Computed values

formula  system  functional  remark  result
α-cristobalite SiO2(101) with 4.9 Si-H per nm²  etch step (*O)3SiH + HCl(g) → (*O)3SiCl + H2(g) (HCl replacing H), 1.63 nm² supercell  transition-state theory on rev-vdW-DF2//r2SCAN+rVV10  r2SCAN+rVV10 missed its lab check on barriers  log10 of the rate of crossing the barrier in s⁻¹ (from the gas at 1 Torr, per free site, 25 °C) -21.9; log10 of the rate of crossing the barrier in s⁻¹ (from the gas at 1 Torr, per free site, 250 °C) -11.4; log10 of the rate of crossing the barrier in s⁻¹ (from the gas at 1 Torr, per free site, 600 °C) -5.6; log10 of the rate constant of crossing the barrier in s⁻¹ (from the adsorbed state, 25 °C) -16.2; log10 of the rate constant of crossing the barrier in s⁻¹ (from the adsorbed state, 250 °C) -4.2
clean strained Si(001)-(2×1), ε_∥ = −3.0%  reaction Ge2H6(g) → GeH3* + GeH3* (dissociative adsorption; the two halves go to facing atoms of two dimer rows) at whichever two nearby dimer atoms give the lowest path (bare Si and bare Si), surface cell area 2.22 nm²  transition-state theory on r2SCAN+rVV10  this method missed its lab check on barriers; a state with two lone dangling bonds may have a lower, spin-polarized form  log10 of the rate of crossing the barrier in s⁻¹ (from the gas at 1 Torr, per free site, 400 °C) 1.2; log10 of the rate of crossing the barrier in s⁻¹ (from the gas at 1 Torr, per free site, 600 °C) 1.4; log10 of the rate of crossing the barrier in s⁻¹ (from the gas at 1 Torr, per free site, 800 °C) 1.5; log10 of the rate of crossing the barrier in s⁻¹ (from the gas at 1 Torr, per free site, 1000 °C) 1.7; log10 of the rate constant of crossing the barrier in s⁻¹ (from the adsorbed state, 400 °C) 7.3; log10 of the rate constant of crossing the barrier in s⁻¹ (from the adsorbed state, 600 °C) 8.5
otherwise Cl-passivated Si(001)-2×1 surface  reaction C2H4(g) → C2H4* (addition to dangling bonds; one C atom bonds to each site) at the two atoms of one dimer (bare Ge and bare Ge), surface cell area 2.36 nm²  transition-state theory on HSE06-D3(BJ)//r2SCAN+rVV10  r2SCAN+rVV10 missed its lab check on barriers  log10 of the rate of crossing the barrier in s⁻¹ (from the gas at 1 Torr, per free site, 800 °C) 4.5; log10 of the rate of crossing the barrier in s⁻¹ (from the gas at 1 Torr, per free site, 1000 °C) 4.2; log10 of the rate constant of crossing the barrier in s⁻¹ (from the adsorbed state, 400 °C) 10.2; log10 of the rate constant of crossing the barrier in s⁻¹ (from the adsorbed state, 600 °C) 10.7; log10 of the rate constant of crossing the barrier in s⁻¹ (from the adsorbed state, 800 °C) 11.0; log10 of the rate constant of crossing the barrier in s⁻¹ (from the adsorbed state, 1000 °C) 11.3
β-phase Si3N4 (0001) surface functionalized with NH2 at 6.0 groups/nm² and NH at 6.0 groups/nm²  etch step (*N)2(*NH)Si(OH) + H2O(g) → (*N)2Si(OH)2···*NH2 (H2O adding across the Si-N back bond (to *NH)), 1.50 nm² supercell  transition-state theory on rev-vdW-DF2//r2SCAN+rVV10  r2SCAN+rVV10 missed its lab check on barriers  log10 of the rate of crossing the barrier in s⁻¹ (from the gas at 1 Torr, per free site, 25 °C) -22.6; log10 of the rate of crossing the barrier in s⁻¹ (from the gas at 1 Torr, per free site, 250 °C) -12.1; log10 of the rate of crossing the barrier in s⁻¹ (from the gas at 1 Torr, per free site, 600 °C) -6.4; log10 of the rate constant of crossing the barrier in s⁻¹ (from the adsorbed state, 25 °C) -20.6; log10 of the rate constant of crossing the barrier in s⁻¹ (from the adsorbed state, 250 °C) -6.8; log10 of the rate constant of crossing the barrier in s⁻¹ (from the adsorbed state, 600 °C) 0.5